First-principles data

- tetragonal Y4NiCu3 (space group #123): PET-OMat-S (machine-learned potential) (remark: without LO-TO splitting) maximum zone-center phonon frequency (no LO-TO splitting) 165 cm⁻¹
- rhombohedral CdSe (space group #160), -3% uniaxial strain along [1-100], other dimensions held: PET-MAD-S 1.6 (machine-learned potential) (remark: without LO-TO splitting) maximum zone-center phonon frequency (no LO-TO splitting) 206 cm⁻¹
- HfZrCo2Zn (space group Imm2), +2.25% uniaxial strain along [010], other dimensions held: MACE-MPA-0 (machine-learned potential) (remark: without LO-TO splitting) maximum zone-center phonon frequency (no LO-TO splitting) 234 cm⁻¹
- MoN (space group P63/mmc), +1% uniaxial strain along [0001], other dimensions held: PBEsol (remark: without LO-TO splitting) maximum zone-center phonon frequency (no LO-TO splitting) 595 cm⁻¹